Simulation summary

a-N0.5714Si0.4286, Si-site C (CSi), mean over sites by HSE06 hybrid DFT (remark: this method failed its lab check in oxides; a learned potential made the glass) => (0/-) level relative to the valence band maximum 3.00 eV, (0/-) level's depth below the conduction band minimum 1.21 eV, (-/2-) level relative to the valence band maximum 2.40 eV, (-/2-) level's depth below the conduction band minimum 1.81 eV, (0/2-) level relative to the valence band maximum 2.70 eV, (0/2-) level's depth below the conduction band minimum 1.51 eV
amorphous Ga2O3, Ta on Ga's site, mean over sites by HSE06 hybrid DFT (remark: this method failed its lab check; a learned potential made the glass; often metastable) => (2+/+) level relative to the valence band maximum 3.83 eV, (2+/+) level's depth below the conduction band minimum -0.08 eV, (+/0) level relative to the valence band maximum 3.78 eV, (+/0) level's depth below the conduction band minimum -0.05 eV, (2+/0) level relative to the valence band maximum 3.81 eV, (2+/0) level's depth below the conduction band minimum -0.08 eV
amorphous LaAlO3, Fe on Al's site, mean over sites by r2SCAN meta-GGA (remark: the same calculation in HSE06 failed its lab check; a learned potential made the glass) => (+/0) level relative to the valence band maximum 0.70 eV, (0/-) level relative to the valence band maximum 2.66 eV, (-/2-) level relative to the valence band maximum 3.76 eV
a-Al40O60, interstitial C atom (C_i), mean over sites by HSE06 hybrid DFT (remark: this method failed its lab check; a learned potential made the glass) => (0/-) level relative to the valence band maximum 3.94 eV, (0/-) level's depth below the conduction band minimum 1.52 eV, (-/2-) level relative to the valence band maximum 4.27 eV, (-/2-) level's depth below the conduction band minimum 1.20 eV, (2-/3-) level relative to the valence band maximum 4.54 eV, (2-/3-) level's depth below the conduction band minimum 0.92 eV
amorphous HfAl2O5, interstitial B, mean over sites by r2SCAN meta-GGA (remark: the same calculation in HSE06 failed its lab check; a learned potential made the glass) => (3+/2+) level relative to the valence band maximum 3.46 eV, (2+/+) level relative to the valence band maximum 2.58 eV, (3+/+) level relative to the valence band maximum 3.02 eV
a-N18.18O45.45Si36.36, O-site Cl (ClO), mean over sites by r2SCAN meta-GGA (remark: the same calculation in HSE06 failed its lab check in oxides; a learned potential made the glass) => (+/0) level relative to the valence band maximum 2.24 eV, (0/-) level relative to the valence band maximum 1.97 eV, (+/-) level relative to the valence band maximum 2.11 eV
a-O71.43Ta28.57, interstitial B atom (B_i), mean over sites by r2SCAN meta-GGA (remark: the same calculation in HSE06 failed its lab check; a learned potential made the glass) => (3+/2+) level relative to the valence band maximum 3.38 eV, (2+/+) level relative to the valence band maximum 3.41 eV, (3+/+) level relative to the valence band maximum 3.40 eV
a-La40O60, interstitial C atom (C_i), mean over sites by r2SCAN meta-GGA (remark: the same calculation in HSE06 failed its lab check; a learned potential made the glass) => (4+/3+) level relative to the valence band maximum 2.89 eV, (3+/2+) level relative to the valence band maximum 1.43 eV, (2+/+) level relative to the valence band maximum 2.90 eV, (+/0) level relative to the valence band maximum 2.72 eV, (0/-) level relative to the valence band maximum 2.53 eV, (-/2-) level relative to the valence band maximum 2.68 eV
amorphous HfO2, interstitial Al, mean over sites by r2SCAN meta-GGA (remark: the same calculation in HSE06 failed its lab check; a learned potential made the glass) => (3+/2+) level relative to the valence band maximum 3.66 eV, (2+/+) level relative to the valence band maximum 3.38 eV, (3+/+) level relative to the valence band maximum 3.52 eV
a-O60Y40, interstitial Al atom (Al_i), mean over sites by HSE06 hybrid DFT (remark: this method failed its lab check; a learned potential made the glass) => (3+/2+) level relative to the valence band maximum 4.39 eV, (3+/2+) level's depth below the conduction band minimum 0.77 eV, (2+/+) level relative to the valence band maximum 3.66 eV, (2+/+) level's depth below the conduction band minimum 1.49 eV, (3+/+) level relative to the valence band maximum 4.03 eV, (3+/+) level's depth below the conduction band minimum 1.13 eV
a-O66.67Te33.33, O interstitial (O_i), mean over sites by HSE06 hybrid DFT (remark: this method failed its lab check; a learned potential made the glass; the carrier often lies away from the defect) => (+/0) level relative to the valence band maximum 0.61 eV, (+/0) level's depth below the conduction band minimum 3.31 eV
a-O66.67Ti33.33, Ti-site Bi (BiTi), mean over sites by HSE06 hybrid DFT (remark: this method failed its lab check; a learned potential made the glass; the carrier often lies away from the defect) => (-/2-) level relative to the valence band maximum 3.63 eV, (-/2-) level's depth below the conduction band minimum 0.61 eV